{"formula": "Zr3Ir2PdAl3", "sg": "P-62m", "xc": "r2SCAN", "states at the Fermi level [per eV per atom]": 0.41}
{"formula": "Fe2Ni9Au", "sg": "P4/mmm", "xc": "r2SCAN", "states at the Fermi level [per eV per atom]": 0.65}
{"formula": "Zr5FePt2", "sg": "Pbam", "xc": "r2SCAN", "states at the Fermi level [per eV per atom]": 0.96}
{"formula": "Ca2CuAl7", "sg": "P-4m2", "xc": "r2SCAN", "states at the Fermi level [per eV per atom]": 0.23}
{"formula": "Sc12HfIn3", "sg": "P4/mmm", "xc": "r2SCAN", "states at the Fermi level [per eV per atom]": 0.71}
{"formula": "MnCu2Au6", "sg": "C2/m", "xc": "r2SCAN", "states at the Fermi level [per eV per atom]": 0.29}
{"formula": "La2ScSn2", "sg": "P4/mbm", "xc": "r2SCAN", "states at the Fermi level [per eV per atom]": 0.56}
{"formula": "V6Mo5Ir", "sg": "Immm", "xc": "r2SCAN", "states at the Fermi level [per eV per atom]": 0.51}